* CdPbSSe [R3m]: DFT (PBEsol) (remark: without LO-TO splitting) highest zone-center phonon 203 cm-1
* ordered Mg2Sn0.5Si0.5O4 [F-43m], under biaxial strain of +1.5% in the (001) plane: DFT (PBE) density 4.056 g/cm³, mean distance to the nearest neighbour 1.890 Å, shortest distance from Sn to its first shell of neighbours 1.967 Å, longest distance from Sn to its first shell of neighbours 1.967 Å, strain normal to the (001) plane -1.406 %
* In2Ga2SSe3, sheet, -1.5% biaxial strain in its plane: DFT (PBE) (remark: doubtful) hole mass (harmonic mean over directions) 0.294 m_e
* Be3Cd3S5Se [Cm]: DFT (PBEsol) hole mass (harmonic mean over directions) 0.514 m_e
* RuCoAl2 [P4mm]: MACE-MPA-0 (machine-learned potential) (remark: without LO-TO splitting) highest zone-center phonon 354 cm-1
* Co2SrP2 [I4/mmm], ε_[001] = +1.6%, uniaxial: DFT-LDA magnetic moment 0.00 μB/atom
* Zr2LaKO6 [Amm2]: DFT (PBEsol) hole mass (harmonic mean over directions) 1.387 m_e
* ordered Ga0.5Al0.5P [Cm], ε_[010] = +2.4%, uniaxial: GFN1-xTB (tight binding) energy relative to the unstrained cell 3.847 meV/atom, uniaxial stress, positive in tension 2.312 GPa